Computed values

the reaction Ru(CH2CHCHCH2)(PhEt)* → Ru(cyclo[C(CHCH3)CHCHCHCHCH])(CH2CHCHCH2)* + H* on Ru(0001) precovered with 3.8 NH per nm², 1.59 nm² cell, PhEt: ethylbenzene; r²SCAN+rVV10//rev-vdW-DF2 (remark: the same calculation in rev-vdW-DF2 missed its lab check on clean surfaces' barriers); energy barrier for the surface reaction from the adsorbed initial state 0.03 eV; apparent activation barrier, referenced to the gas-phase reactant -2.48 eV; change in transition-state energy from the clean surface, with both energies relative to the gas 0.97 eV
dissociation of Mo(N(CH3)2)2* into Mo(N(CH3)2)* and N(CH3)2* on Mo(110); RPBE//rev-vdW-DF2; energy barrier for the surface reaction from the adsorbed initial state 1.04 eV
reaction IrO(MeCp)* → IrO* + (MeCp)* on Ir(211); r²SCAN+rVV10//rev-vdW-DF2 (remark: the same calculation in rev-vdW-DF2 missed its lab check); energy barrier for the surface reaction from the adsorbed initial state 0.25 eV
CCCC* → 2 C2* on Al-terminated Al3Ti(110); rev-vdW-DF2 (remark: this method missed its lab check); energy barrier for the surface reaction from the adsorbed initial state 0.86 eV
elementary step CH2NCH2CH2N* → CHNCH2CH2N* + H* at the Al/Ni-terminated (110) surface of NiAl; optB88-vdW//rev-vdW-DF2 (remark: the same calculation in rev-vdW-DF2 missed its lab check); energy barrier for the surface reaction from the adsorbed initial state 0.86 eV
CHCHCHCHC* → CHCHCHC* + CH* on Rh(111); r²SCAN+rVV10//rev-vdW-DF2 (remark: the same calculation in rev-vdW-DF2 missed its lab check; the slab's lower magnetic state isn't used); energy barrier for the surface reaction from the adsorbed initial state 1.19 eV
SiHBr2* → SiHBr* + Br* on the Si/Ti-terminated C54-TiSi2(131) surface (lattice parameters a < b < c); rev-vdW-DF2 (remark: this method missed its lab check); energy barrier for the surface reaction from the adsorbed initial state 0.04 eV
the reaction Mo((CH3)3CN)2(N(CH3)2)2* → Mo((CH3)3CN)(N(CH3)2)2* + (CH3)3CN* on Si-terminated hexagonal MoSi2(10-11); RPBE//rev-vdW-DF2 (remark: the saddle has no imaginary mode on a rigid slab; the reactant is unbound in this method, so this means little); energy barrier for the surface reaction from the adsorbed initial state 1.02 eV
elementary step AlHF* → AlH* + F* at the Al/Ir-terminated (110) surface of IrAl; r²SCAN+rVV10//rev-vdW-DF2 (remark: the same calculation in rev-vdW-DF2 missed its lab check; a bond is so stretched that an adsorbate may be little more than its pieces); energy barrier for the surface reaction from the adsorbed initial state 1.98 eV